First-principles data

When Ba2La2MnO6 (space group I4/mmm) is calculated with PBEsol, the average volume per atom is 16.4 Å³ per atom.

When Ge3C5 (space group P-43m) is calculated with PBEsol, the ΔE_f is 0.68 eV/atom.

We ran PBE0+D3(BJ)-ATM on BaSrCa2Ti4O12 (space group I4/mmm) (+1% biaxial strain in the (001) plane) and found that its computed lowest direct bandgap is 4.032 eV.

When ScTi3O4 (space group Cmmm) is calculated with MACE-MPA-0 (machine-learned potential), the average volume per atom is 10.3 Å³ per atom.

When ordered ThNBr0.5Cl0.5 (space group P21/m) (biaxially strained by -3% in the (001) plane) is calculated with r²SCAN, the longest Br bond length in the first coordination shell is 4.288 angstrom and the strain perpendicular to the (001) plane is 2.047 %.

When In4GaAlN6 (space group P3m1) is calculated with GFN1-xTB (tight binding), the softest optical mode frequency at q = 0 (negative if unstable) is 37.16 cm⁻¹.

We ran PBE on ordered Sn0.25Ge0.75 (space group P-4m2) (ordered, space group P-4m2) and found that its density of states within about 0.4 eV of the Fermi energy is 0.086 states/eV per atom.

We ran LDA (VWN) on lithium fluoride (space group Fm-3m) and found that its computed electronic band gap is 8.99 eV. Experimentally, it has a band gap of 13.6 eV (direct).

We ran PBE+D3(BJ) on ordered In0.75Ga0.25Se0.75S0.25 (space group P3m1) (+1.5% biaxial strain in (0001), no Poisson relaxation) and found that its E(ε) − E(0) is 3.389 meV atom⁻¹ and its mean in-plane stress σ_∥ (positive = tensile) is 1.318 GPa.

When ordered W0.5Mo0.5S1.5Se0.5 (space group P3m1) is calculated with GFN1-xTB (tight binding), the average volume per atom is 17.7 Å³ per atom.

We ran WC on MoCrSi2 (space group P21) and found that its density of states within about 0.2 eV of the Fermi energy is 0.889 states/eV per atom.

When Ni3PtSi4 (space group Pm) is calculated with PBE, the average volume per atom is 13.0 Å³ per atom.

We ran PBE+D3(BJ) on Ga2TeSe (space group P63mc) and found that its m_e* is 0.08 m_e.

When PF4Cl (space group P4/nmm) is calculated with PET-MAD-S 1.6 (machine-learned potential), the ΔE_f is -2.20 eV/atom.

We ran PBEsol on Zr2Ti2Si3Ge (space group Pm) and found that its density of states within about 0.2 eV of the Fermi energy is 0.284 states/eV per atom.

When a 2D sheet of cadmium diiodide is calculated with PBE, the directional harmonic mean hole mass ⟨1/m_h*⟩⁻¹ is 0.702 m_e.